- MgVCoPd5 (P4/mmm): r2SCAN (remark: the magnetic order is undecided) magnetic moment per atom 0.0 μB/atom
- NbPdS3 (P2/m): r2SCAN+rVV10 (remark: the magnetic order is undecided) magnetic moment per atom 0.0 μB/atom
- IrCaAs (P2_13, no. 198): r2SCAN+rVV10 magnetic moment per atom 0.0 μB/atom
- CrDyGeO5 (Pbam, no. 55): r2SCAN+U (remark: 4f moments left out) magnetic moment per atom 0.0 μB/atom